compound & space group & method & bulk modulus [GPa] \\
\hline
C$_{3}$Ta$_{2}$V & Immm & MACE-MPA-0 (machine-learned potential) & 330 \\
Ge$_{3}$Ir$_{4}$Ni$_{2}$Pd$_{2}$Si$_{5}$ & Pm & PET-OMat-S (machine-learned potential) & 166 \\
HfSi$_{4}$Ti & Amm2 & PET-OMat-S (machine-learned potential) & 128 \\
Br$_{2}$CsI$_{2}$K$_{3}$ & I4/mmm & vdW-DF & 16 \\
AlAs$_{3}$Ga$_{2}$InSb & Cm & SevenNet-l3i5 (machine-learned potential) & 53 \\
In2GaAl2As5 & R3m & PBE & 56 \\
Ag$_{6}$ScZr & P-6m2 & MACE-MPA-0 (machine-learned potential) & 85 \\
GaO$_{8}$P$_{2}$Sc & P-4 & PBEsol & 17 \\